We ran DFT-PBEsol on ordered Ta2.5Nb0.5S4 (space group Pm, #6) and found that its density of electronic states g(E) within roughly 0.4 eV on either side of the Fermi level is 0.365 states/eV per atom.